{"compound": "Si(001)-2×1 with adsorbed H on all spectator sites", "system": "band of the symmetric Ge-H stretch of GeH3 bonded to Si (one mode per cell) at the reacting site after the step Ge2H6(g) → GeH3* + GeH3* (at neighbouring atoms of two dimers in one row (bare Si and bare Ge)), in-plane cell area of 2.4 nm²", "method": "rev-vdW-DF2", "remark": "the product may have lower forms", "mean length of the bonds involved in the stretch [Å]": 1.542}
{"compound": "NH2/NH-terminated β-Si3N4(0001) (6.0 NH2 nm⁻², 6.0 NH nm⁻²)", "system": "band of the C-C stretch of CH3 bonded to C (mixed with the wag of CH2 bonded to C and Si; one mode per cell) at the reacting site after the step N-H* + Si(nPr)Cl3 → N-Si(nPr)Cl2* + HCl, in-plane cell area of 1.5 nm²", "method": "PBEsol", "remark": "the product may have lower forms", "mean length of the bonds involved in the stretch [Å]": 1.522}
{"compound": "hydroxylated α-cristobalite SiO2(101) (single silanols, 4.9 OH/nm²)", "system": "band of the antisymmetric Si-C stretch of CH3 bonded to Si (mixed with the skeletal bend at Si bonded to two C, Cl and O; rock of CH3 bonded to Si; one mode per cell) at the reacting site after the step O-H* + SiMe3Cl → O-SiMe2Cl* + CH4, in-plane cell area of 1.6 nm²", "method": "rev-vdW-DF2", "remark": "the product may have lower forms", "mean length of the bonds involved in the stretch [Å]": 1.852}
{"compound": "OH/H-terminated Ge(100)-(2×1) (one of each per dimer, all OH on the same side of the dimer row)", "system": "band of the antisymmetric C-H stretch of CH2 bonded to C and N (2 modes per cell) at the reacting site after the step O-H* + Hf(NEtMe)4 → O-Hf(NEtMe)3* + HNEtMe, in-plane cell area of 1.3 nm²", "method": "rev-vdW-DF2", "remark": "the product may have lower forms", "mean length of the bonds involved in the stretch [Å]": 1.113}
{"compound": "(10-10) face of GaN whose topmost Ga atoms each carry one OH and whose topmost N atoms each carry one H", "system": "band of the N-H stretch of weakly hydrogen-bonded NH bonded to three Ga (6 modes per cell), in-plane cell area of 1.0 nm²", "method": "PBEsol", "mean length of the bonds involved in the stretch [Å]": 1.040}
{"compound": "Si0.5Ge0.5(100)-(2×1), with one Cl on each dimer atom", "system": "band of the Si-Cl stretch of Cl bonded to Si (mixed with the motion of the slab's own bonds; 4 modes per cell), 1.2 nm² cell", "method": "PBEsol", "remark": "one random arrangement of the alloy", "mean length of the bonds involved in the stretch [Å]": 2.050}
{"compound": "hydroxylated (-111) face of monoclinic-phase HfO2 with singly coordinated OH at 2.3 nm⁻² and bridging OH at 2.3 nm⁻²", "system": "band of the O-H stretch of hydrogen-bonded OH bonded to two Hf (one mode per cell) at the reacting site before the step O-H* + SiMe2(NMe2)2 → O-SiMe2(NMe2)* + HNMe2, in-plane cell area of 1.3 nm²", "method": "PBEsol", "mean length of the bonds involved in the stretch [Å]": 1.030}
{"compound": "(0001) surface of AlN with three quarters of the outermost aluminum atoms bonded to NH2 and the remainder to NH3", "system": "band of the N-H stretch of hydrogen-bonded NH3 bonded to Al (the lower in wavenumber of 2 such; 3 modes per cell), in-plane cell area of 1.0 nm²", "method": "PBEsol", "remark": "the slab has an unscreened polarization field", "mean length of the bonds involved in the stretch [Å]": 1.064}
{"compound": "GaAs(100)-(2×2), ending in As-S pairs", "system": "band of the As-S stretch of S bonded to As and two Ga (mixed with the symmetric Ga-S stretch of S bonded to As and two Ga; one mode per cell), in-plane cell area of 1.3 nm²", "method": "PBEsol", "mean length of the bonds involved in the stretch [Å]": 2.343}